Simulation summary

- tetragonal TiFe2Cd [P4/mmm, tetragonal]: MACE-MPA-0 (machine-learned potential) (remark: without LO-TO splitting) ω_max(Γ) 240 cm-1
- monoclinic Ag2GeO3 [Cc, monoclinic]: SevenNet-l3i5 (machine-learned potential) (remark: without LO-TO splitting) ω_max(Γ) 725 cm-1
- rhombohedral Pt2Pb5 [R-3m, rhombohedral]: PBEsol (remark: without LO-TO splitting) ω_max(Γ) 112 cm-1
- orthorhombic Ca4TiSiO8 [Cmmm, orthorhombic]: PBEsol (remark: without LO-TO splitting) ω_max(Γ) 883 cm-1
- Nb3Ru4Ni [I4/mmm]: PET-OMat-S (machine-learned potential) (remark: without LO-TO splitting) ω_max(Γ) 242 cm-1
- tetragonal K2GeI6 [I4/m, tetragonal]: SevenNet-l3i5 (machine-learned potential) (remark: without LO-TO splitting) ω_max(Γ) 156 cm-1
- α-NbO2 [I41/a], -0.5% biaxial strain in the (001) plane: r2SCAN (remark: without LO-TO splitting) ω_max(Γ) 781 cm-1
- monoclinic Al2Cr2C3 [C2/m, monoclinic]: SevenNet-l3i5 (machine-learned potential) (remark: without LO-TO splitting) ω_max(Γ) 707 cm-1
- tetragonal Rb2CsNbO4 [I-42m, tetragonal]: PBEsol (remark: without LO-TO splitting) ω_max(Γ) 783 cm-1
- rhombohedral Bi2S2Te [R3m, rhombohedral]: rev-vdW-DF2 (remark: without LO-TO splitting) ω_max(Γ) 233 cm-1
- orthorhombic Ni5In2 [Cccm, orthorhombic]: PBEsol (remark: without LO-TO splitting) ω_max(Γ) 282 cm-1
- MgCdY6Zn4 [P4/mmm]: MACE-MPA-0 (machine-learned potential) (remark: without LO-TO splitting) ω_max(Γ) 200 cm-1
- hexagonal Ta4ZnPbC2 [P-6m2, hexagonal]: PET-OMAD-S (machine-learned potential) (remark: without LO-TO splitting) ω_max(Γ) 672 cm-1
- orthorhombic Rb2AgP [Cmcm, orthorhombic]: PET-OMAD-S (machine-learned potential) (remark: without LO-TO splitting) ω_max(Γ) 290 cm-1
- tetragonal PbGe3 [P-4m2, tetragonal]: PET-OMat-S (machine-learned potential) (remark: without LO-TO splitting) ω_max(Γ) 231 cm-1
- NbVS2Se2 [P-3m1]: LDA (remark: doubtful; without LO-TO splitting) ω_max(Γ) 420 cm-1
- cubic TaF3Cl [Pm-3m, cubic]: PET-OMat-S (machine-learned potential) (remark: without LO-TO splitting) ω_max(Γ) 372 cm-1
- tetragonal Mn3FeCo2 [P4/mmm, tetragonal]: MACE-MPA-0 (machine-learned potential) (remark: without LO-TO splitting) ω_max(Γ) 234 cm-1
- tetragonal Na5Co2S4Br [I4mm, tetragonal]: PET-OMat-S (machine-learned potential) (remark: without LO-TO splitting) ω_max(Γ) 284 cm-1
- tetragonal RbClF [I4/mmm, tetragonal]: PBEsol (remark: without LO-TO splitting) ω_max(Γ) 424 cm-1
- trigonal Cr4Zn2CS [P-3m1, trigonal]: r2SCAN (remark: not the ground state; doubtful: it relaxed to a cell whose proportions differ from the given one's by over 8%; without LO-TO splitting) ω_max(Γ) 637 cm-1
- rhombohedral K3TaSeTe3 [R3m, rhombohedral]: PET-OMat-S (machine-learned potential) (remark: without LO-TO splitting) ω_max(Γ) 271 cm-1
- monoclinic C2H4Sb4 [Cc, monoclinic], under 4.5 GPa: r2SCAN+D3(BJ) (remark: without LO-TO splitting) ω_max(Γ) 3038 cm-1
- orthorhombic Hf2Co2SiGe3 [Amm2, orthorhombic]: PET-OMat-S (machine-learned potential) (remark: without LO-TO splitting) ω_max(Γ) 469 cm-1